DFT results

Within r²SCAN+rVV10, SH adsorbed on hydroxylated α-Al2O3(0001), with 15.3 bridging OH per nm² (coverage 0.73 per nm², intact) is found to have a shortest bond from adsorbate S to surface O of 2.50 Å, a shortest hydrogen bond (O-H···S, from the surface's H to the acceptor) of 2.63 Å and a largest change in S-H bond length on adsorption of -0.001 Å.
Within optB88-vdW//rev-vdW-DF2, the elementary step Ni(acac)2* + H* → Ni(acac)* + acacH* over Ni(111) (Hacac: acetylacetone (enol), acac: acetylacetonate) (remark: this method puts whole depositions too far uphill) is found to have a reaction energy (each species adsorbed separately) of 0.71 eV.
Within ωB97M-V//ωB97X-D3(BJ), the gas-phase dissociation Hf(SiMe3)(OMe)3⁺ → Hf(SiMe3)(OMe)2⁺ + OCH3 (remark: not checked against measurements) is found to have a dissociation energy at 0 K of 4.06 eV.
Within r²SCAN, vanadium interstitial in amorphous W2N (initial guess: largest voids, structure relaxed, mean across sites) (remark: this method missed its lab check; a learned potential made the glass; the glass settled further at some sites; single hops understate the barrier to diffusion) is found to have a barrier of the easiest single hop of 1.11 eV and a solution energy at the easiest hop's saddle (against bulk V) of 0.20 eV.
SiCl2CH2CHCH2* → CH2CHCH2* + SiCl2* on Co/Si-terminated CoSi(100) was studied in rev-vdW-DF2 (remark: this method missed its lab check), where its activation barrier from the adsorbed reactant equals 0.77 eV.
Within transition-state theory on optB88-vdW//r²SCAN+rVV10, PH3 adsorbed on methylated amorphous SiO2 (a model of SiOCH), with 2.8 Si-CH3 and 1.4 OH per nm² (1.45 nm² cell) (remark: not checked against measurements; one patch of a glass that a learned potential made; the slab may have a lower form) is found to have a Arrhenius activation energy of molecular desorption (250 °C) of 0.39 eV, a log10 of the rate constant of molecular desorption in s⁻¹ (150 °C) of 9.8, a log10 of the rate constant of molecular desorption in s⁻¹ (250 °C) of 10.7, a log10 of the rate constant of molecular desorption in s⁻¹ (350 °C) of 11.3 and a log10 of the rate constant of molecular desorption in s⁻¹ (450 °C) of 11.7.
One Ar atom in ZrO2 in the amorphous state (saddle-point configuration at one amorphous cell's Zr5O5 ring bottleneck, nearest atom 1.74 Å from the center in the gas-free matrix, minimum penetrant–matrix distance Ar–O 2.36 Å) was studied in r²SCAN+rVV10 (remark: a learned potential made the glass; bonds of the glass change; a lower path may be missing), where its Bader charge of Ar equals -0.04 e, its largest displacement of an atom of the glass equals 2.10 Å, its strain energy of the glass equals 3.34 eV and its strain energy that stays once the gas is removed equals 1.26 eV.
rocksalt MgO with 2 Mg replaced by Be in a supercell of 16 formula units (one quasi-random cell, (111) film at 0% biaxial strain, space group Cm, pseudocubic axes a ≤ b ≤ c) was studied in GGA-PBEsol (remark: the same calculation in r2SCAN+rVV10 missed its lab check; r2SCAN+rVV10 missed a lab check of how strain shifts anatase's soft mode), where its soft-mode frequency along a equals 440 cm-1, its soft-mode frequency along b equals 440 cm-1, its soft-mode frequency along c equals 388 cm-1, its soft-mode share of the ionic permittivity along a equals 0.14, its soft-mode share of the ionic permittivity along b equals 0.13 and its soft-mode share of the ionic permittivity along c equals 0.34.
The reaction Si-H* + AlMe3 → Si-AlMe2* + CH4 (ligand exchange on a hydrogen-ended surface) on (2×1)-reconstructed Si0.5Ge0.5(100) surface with each dimer atom capped by a single hydrogen atom (1.22 nm² slab cell) was studied in transition-state theory on RPBE//r²SCAN+rVV10 (remark: not checked against measurements; one random arrangement of the alloy), where its log10 of the rate of crossing the barrier in s⁻¹ (from the gas at 1 Torr, per free site, 100 °C) equals -16.5, its log10 of the rate of crossing the barrier in s⁻¹ (from the gas at 1 Torr, per free site, 200 °C) equals -12.9, its log10 of the rate of crossing the barrier in s⁻¹ (from the gas at 1 Torr, per free site, 300 °C) equals -10.6 and its log10 of the rate of crossing the barrier in s⁻¹ (from the gas at 1 Torr, per free site, 400 °C) equals -8.9.
Within r²SCAN + harmonic transition-state theory, F_i diffusion in Ta2N (ditantalum nitride) (P-31m, #162) (along the fastest axis, parallel to the (001) plane, HF and H2 partial pressures of 1 bar each, dilute-solution approximation, compound formation neglected) (remark: not checked against measurements; reaching this path from the most stable site may cost more) is found to have a log10 of the permeability in atoms/(m s) (100 °C) of -27.2, a log10 of the permeability in atoms/(m s) (400 °C) of -7.4 and a log10 of the permeability in atoms/(m s) (800 °C) of 1.8.
Within harmonic transition-state theory on r²SCAN+rVV10//rev-vdW-DF2, the reaction Ir(EtCp)(chd)* → Ir(cyclo[CH2CHCHCHCHCH])(EtCp)* + H* on Ir(211) (chd: 1,3-cyclohexadiene) (remark: the same calculation in rev-vdW-DF2 missed its lab check on barriers; DFT didn't follow the whole path) is found to have a log10 of the forward rate constant in s⁻¹ (200 °C) of 11.1, a log10 of the forward rate constant in s⁻¹ (300 °C) of 11.4, a log10 of the forward rate constant in s⁻¹ (400 °C) of 11.6, a log10 of the backward rate constant in s⁻¹ (300 °C, per site at unit coverages) of -2.3 and a log10 of the reaction probability per collision from the gas (300 °C) of 0.0.
the nitrogen-on-oxygen substitutional defect in amorphous indium-gallium-zinc oxide (In:Ga:Zn molar ratio of 3:1:1) (O site with bonds to Ga (1.85, 1.95 Å) and In (2.16 Å) before defect formation, εF at the CBM, μ = ½E(N2) and ½E(O2)) was studied in r²SCAN (remark: a learned potential made the glass; not checked against measurements, and a related check on crystals missed; one site in one model), where its formation energy (charge +1) equals 4.15 eV.
Within PBEsol (partly with r²SCAN force constants) + T-matrix and Boltzmann transport, a substitutional silicon impurity at the gallium site (SiGa) in wurtzite gallium(III) nitride (P63mc, #186) (q = +1, defect density 1×10²⁰ cm⁻³, without phonon-carrier scattering, orientational average) (remark: the same calculation in r2SCAN missed its lab check on dopants that give free carriers) is found to have a lattice thermal conductivity at 300 K (with only the defect's mass change) of 167 W/(m K).
Si-N bond breaking by H2O (aqueous, Si3N4 cluster model Si(NH2)F2-NH2) (microsolvated by 3 additional waters, in pure water, associative channel) was studied in ωB97M-V/SMD//B3LYP-D4 (remark: this method missed its lab check; in ωB97M-V/SMD it lies below a neighboring minimum, so is no barrier from that side), where its Gibbs energy of the first transition state relative to the separated reactants (Si-O forms, 25 °C) equals 31.5 kJ/mol, its Gibbs energy of the second transition state relative to the separated reactants (H transfer, 25 °C) equals 37.2 kJ/mol and its Gibbs energy of the third transition state relative to the separated reactants (2 H transfers, 25 °C) equals 35.5 kJ/mol.
Within DD-PBE0, Cl_O in a-InGaZnO4 (fourfold O site in the pristine host with Ga at 1.83 Å and In at 2.11, 2.18 and 2.27 Å, EF = EC, ½Cl2 and ½O2 as references) (remark: a learned potential made the glass; not checked against measurements; one site in one model; the ion has left its site, so it's more like an interstitial near a neutral vacancy; includes a lasting rearrangement of the glass) is found to have a formation energy (charge -1) of 2.11 eV.
Within optB88-vdW//rev-vdW-DF2, the elementary step CH2C(C)C(CH)CH2* + O* → CH2C(C)C(C)CH2* + OH* on Ru(10-15) (remark: the same calculation in rev-vdW-DF2 missed its lab check) is found to have an activation barrier from the separately adsorbed reactants of 1.52 eV.
Within r²SCAN, oxygen interstitial at the Σ75 asymmetric grain boundary (3 -4 0)/(2 -11 10) in face-centered cubic rhodium, misorientation angle 52.2° (MLIP stability rank 148/164 (rank 1 most stable), solute coverage 0.92 atoms/nm²) is found to have a shortest O-Rh distance of 1.98 Å, a Bader charge of the O solute of -0.89 e and a Voronoi volume of the O solute of 10.7 Å³.
perovskite CaTiO3 with 4 Hf for Ti in 8 formula units (one quasi-random cell, stress-free, space group P1) was studied in GGA-PBEsol (remark: not checked against measurements), where its theoretical band gap equals 2.98 eV.
Within ωB97M-V//ωB97X-D3(BJ), the gas-phase dissociative ionization e⁻ + Hnacnac → CH3NC(CH3)CHCCH3⁺ (rearranged) + NHMe + 2 e⁻ (parent molecule: N,N'-dimethyl-2,4-pentanediimine (enamine)) is found to have a thermochemical threshold energy at 0 K of 9.48 eV.
Within DD-PBE0, the nitrogen-on-oxygen substitutional defect in amorphous indium-gallium-zinc oxide (In:Ga:Zn molar ratio of 2:1:3) (original local environment of the O site: 1 Ga at 1.86 Å, 2 Zn at 1.99 and 2.07 Å, 1 In at 2.24 Å) (remark: a learned potential made the glass; not checked against measurements, and a related check on crystals missed; one site in one model) is found to have a reaction energy of filling the O vacancy (negative if favourable) (from ½N2, charge 0 when empty and -1 when filled, Fermi level at the conduction band minimum) of -0.25 eV.
Within r²SCAN on HSE06 geometries, a substitutional platinum impurity (PtSi) in silicon-I (defect charge +1, electron spin 1/2, point symmetry close to C_3v) is found to have a net spin on all the Pt atoms of 0.19 electrons and a net spin on all the Si atoms of 0.81 electrons.
Within PBE0-D3(BJ)//ωB97X-D3(BJ), IrOI2 → IrI2 + O (gas phase) (remark: not checked against measurements) is found to have a bond dissociation energy at 0 K of 4.34 eV.
Within HSE06 ΔSCF on r²SCAN geometries, the boron–fluorine complex (B_Si–F_i) in 4H-silicon carbide (4H polytype, charge 0, on the Si site with 4 C at 1.89 to 1.90 Å, atom: C with 1 F at 1.49 Å and 3 Si at 1.86 to 1.89 Å, 1.5 Å from the defect) (remark: such values missed their lab check) is found to have a core-level C 1s binding-energy shift (relative to the same site in the perfect crystal) of 2.20 eV and a core-level C 1s binding-energy shift (relative to the mean over C's sites in the perfect crystal) of 2.17 eV.
An In atom (neighbours O at 2.08, 2.16, 2.17, 2.21 and 2.26 Å; H at 1.98 Å; nearest metal In at 3.30 Å; 1.98 Å from the defect) at an O vacancy holding one H (charge +1; as H on metal; the missing O was bonded to 3 In; nearest metals In at 2.0 Å, In at 2.2 Å, In at 2.5 Å, In at 3.2 Å and In at 3.7 Å) in In2O3 in the amorphous state was studied in LAK ΔSCF on r²SCAN geometries (remark: not checked against measurements; a learned potential made the glass; without the cell's charged background, about 0.2 eV higher per unit of positive charge), where its core-level In 3d binding-energy shift (relative to its element's mean in the defect-free film) equals -0.16 eV.